crystal, symmetry, theory, remark, "energy of mixing ΔE_mix (reference states: Li₂CdSiSe₂Te₂ and Li₂CdSiS₂Te₂, both in space group Fmm2) [meV atom⁻¹]"
Li2CdSiSeSTe2, Cm, LDA, doubtful: it includes the strain energy of another functional's geometry, -1.739